crystal; system; method; remark; result
amorphous In-Ga-Zn oxide (In:Ga:Zn = 3:2:1); "O atom (neighbours Ga at 1.90 Å (which has 4 O), In at 2.28 Å (5 O), In at 2.34 Å (6 O), In at 2.35 Å (5 O); 2.48 Å from the defect) at an O vacancy (charge 0; the missing O was bonded to 4 In; nearest metals In at 1.7 Å, In at 2.1 Å, In at 2.1 Å, In at 2.3 Å and Ga at 3.3 Å)"; LAK with a full core hole on r2SCAN geometries; "such values missed their lab check; a learned potential made the glass"; "shift of the onset of the O K-edge absorption (relative to the same atom without the defect) -0.47 eV; shift of the centroid of the O K-edge absorption (relative to the same atom without the defect) -0.15 eV"
amorphous phase of In-Ga-Zn-O with 1:3:2 cation stoichiometry; "O atom (of a hydroxyl; neighbours Zn at 2.07 Å (which has 4 O), In at 2.12 Å (5 O); H at 0.974 Å; 0.97 Å from the defect) at interstitial H (charge +1; as a hydroxyl; nearest metals Zn at 2.4 Å, Zn at 2.5 Å, In at 2.6 Å, Ga at 2.6 Å and In at 2.7 Å)"; r2SCAN with a full core hole; "such values missed their lab check; a learned potential made the glass"; "shift of the onset of the O K-edge absorption (relative to the same atom without the defect) 1.44 eV; shift of the centroid of the O K-edge absorption (relative to the same atom without the defect) 0.35 eV"
indium gallium oxide (amorphous, 1 In per 1 Ga); "O atom (neighbours Ga at 1.89 Å (which has 4 O), Ga at 1.93 Å (4 O), Ga at 1.94 Å (4 O); 2.34 Å from the defect) at an O vacancy (charge 0; the missing O was bonded to 2 In and 2 Ga; nearest metals In at 2.0 Å, Ga at 2.0 Å, Ga at 2.4 Å, In at 2.9 Å and In at 3.4 Å)"; r2SCAN with half a core hole; "such values missed their lab check; a learned potential made the glass"; "shift of the onset of the O K-edge absorption (relative to the same atom without the defect) -0.66 eV; shift of the centroid of the O K-edge absorption (relative to the same atom without the defect) -0.71 eV"
indium zinc oxide (amorphous, 1 In per 1 Zn); "O atom (of a hydroxyl; neighbours Zn at 2.07 Å (which has 4 O), Zn at 2.07 Å (4 O), Zn at 2.07 Å (4 O); H at 0.987 Å; 0.99 Å from the defect) at interstitial H (charge +1; as a hydroxyl; nearest metals Zn at 2.3 Å, Zn at 2.3 Å, Zn at 2.6 Å, Zn at 2.9 Å and In at 3.0 Å)"; r2SCAN with half a core hole; "such values missed their lab check; a learned potential made the glass"; "shift of the onset of the O K-edge absorption (relative to the same atom without the defect) 1.97 eV; shift of the centroid of the O K-edge absorption (relative to the same atom without the defect) 1.43 eV"
gallium zinc oxide (amorphous, 2 Ga per 1 Zn); "O atom (of a hydroxyl; neighbours Ga at 1.89 Å (which has 4 O), Zn at 2.15 Å (4 O), Zn at 2.15 Å (5 O); H at 0.977 Å; 0.98 Å from the defect) at interstitial H (charge +1; as a hydroxyl; nearest metals Ga at 2.3 Å, Zn at 2.6 Å, Zn at 2.6 Å, Ga at 3.1 Å and Zn at 3.1 Å)"; LAK with a full core hole on r2SCAN geometries; "such values missed their lab check; a learned potential made the glass"; "shift of the onset of the O K-edge absorption (relative to the same atom without the defect) 2.01 eV; shift of the centroid of the O K-edge absorption (relative to the same atom without the defect) 0.56 eV"
amorphous phase of In-Ga-Zn-O with 1:4:1 cation stoichiometry; "O atom (neighbours Ga at 1.81 Å (which has 4 O), Zn at 1.88 Å (4 O), Zn at 2.05 Å (4 O); 2.63 Å from the defect) at an O vacancy (charge +2; the missing O was bonded to 2 In and 1 Ga; nearest metals In at 2.3 Å, Ga at 2.7 Å, In at 2.8 Å, Ga at 3.1 Å and Ga at 3.3 Å)"; r2SCAN with half a core hole; "such values missed their lab check; a learned potential made the glass"; "shift of the onset of the O K-edge absorption (relative to the same atom without the defect) -0.20 eV; shift of the centroid of the O K-edge absorption (relative to the same atom without the defect) 0.16 eV"
amorphous In2O3; O atom (of those within 4 Å) whose 1s level changes most at an O vacancy (charge +2); LAK with a full core hole on r2SCAN geometries; "such values missed their lab check; a learned potential made the glass; some sites aren't minima in HSE06; some sites include a lasting rearrangement of the glass"; "shift of the onset of the O K-edge absorption (relative to the same atom without the defect, mean over 29 sites) -0.23 eV; shift of the onset of the O K-edge absorption (relative to the same atom without the defect, lowest of 29 sites) -0.85 eV; shift of the onset of the O K-edge absorption (relative to the same atom without the defect, highest of 29 sites) 0.22 eV; scatter (1σ) of the shift of the onset of the O K-edge absorption (over 29 sites) 0.29 eV; shift of the onset of the O K-edge absorption (relative to the same atom without the defect, mean over the 17 sites where it's bonded to 3 In) -0.22 eV; shift of the onset of the O K-edge absorption (relative to the same atom without the defect, mean over the 11 sites where it's bonded to 4 In) -0.27 eV"
amorphous phase of In-Ga-Zn-O with 2:1:3 cation stoichiometry; "O atom (of a hydroxyl; neighbours Zn at 1.99 Å (which has 4 O), Zn at 2.13 Å (4 O), Zn at 2.16 Å (5 O); H at 0.987 Å; 0.99 Å from the defect) at interstitial H (charge +1; as a hydroxyl; nearest metals Zn at 2.3 Å, Zn at 2.5 Å, Zn at 2.5 Å, Zn at 2.6 Å and Ga at 2.8 Å)"; r2SCAN with half a core hole; "such values missed their lab check; a learned potential made the glass"; "shift of the onset of the O K-edge absorption (relative to the same atom without the defect) 2.00 eV; shift of the centroid of the O K-edge absorption (relative to the same atom without the defect) 1.33 eV"
amorphous In-Zn oxide (In:Zn = 1:3); "O atom (neighbours Zn at 1.97 Å (which has 4 O), Zn at 2.00 Å (4 O), Zn at 2.03 Å (4 O), Zn at 2.15 Å (4 O); 2.53 Å from the defect) at an O vacancy (charge +2; the missing O was bonded to 4 Zn; nearest metals Zn at 2.2 Å, Zn at 2.4 Å, Zn at 2.5 Å, Zn at 2.8 Å and Zn at 3.5 Å)"; LAK with a full core hole on r2SCAN geometries; "such values missed their lab check; a learned potential made the glass"; "shift of the onset of the O K-edge absorption (relative to the same atom without the defect) 0.01 eV; shift of the centroid of the O K-edge absorption (relative to the same atom without the defect) -0.04 eV"
indium gallium oxide (amorphous, 3 In per 1 Ga); "O atom (neighbours Ga at 1.83 Å (which has 5 O), Ga at 1.99 Å (6 O), In at 2.14 Å (5 O), In at 2.36 Å (5 O); 2.85 Å from the defect) at an O vacancy (charge 0; the missing O was bonded to 4 In; nearest metals In at 1.7 Å, In at 2.3 Å, In at 2.6 Å, In at 2.7 Å and Ga at 2.9 Å)"; r2SCAN with a full core hole; "such values missed their lab check; a learned potential made the glass; it may ionize in a larger cell"; "shift of the onset of the O K-edge absorption (relative to the same atom without the defect) -0.49 eV; shift of the centroid of the O K-edge absorption (relative to the same atom without the defect) -0.12 eV"
gallium zinc oxide (amorphous, 1 Ga per 1 Zn); "O atom (of a hydroxyl; neighbours Ga at 1.87 Å (which has 4 O), Ga at 2.06 Å (5 O); H at 0.972 Å; 0.97 Å from the defect) at interstitial H (charge +1; as a hydroxyl; nearest metals Ga at 2.4 Å, Ga at 2.4 Å, Ga at 2.9 Å, Ga at 3.1 Å and Ga at 3.7 Å)"; r2SCAN with half a core hole; "such values missed their lab check; a learned potential made the glass"; "shift of the onset of the O K-edge absorption (relative to the same atom without the defect) 1.96 eV; shift of the centroid of the O K-edge absorption (relative to the same atom without the defect) 1.13 eV"
amorphous In-Ga oxide (In:Ga = 1:5); "O atom (neighbours Ga at 1.88 Å (which has 5 O), Ga at 1.89 Å (5 O), Ga at 1.98 Å (4 O); 2.93 Å from the defect) at an O vacancy (charge 0; the missing O was bonded to 3 Ga; nearest metals Ga at 1.4 Å, Ga at 1.7 Å, Ga at 2.8 Å, Ga at 3.1 Å and Ga at 3.3 Å)"; LAK with a full core hole on r2SCAN geometries; "such values missed their lab check; a learned potential made the glass; includes a lasting rearrangement of the glass"; "shift of the onset of the O K-edge absorption (relative to the same atom without the defect) -0.75 eV; shift of the centroid of the O K-edge absorption (relative to the same atom without the defect) 0.09 eV"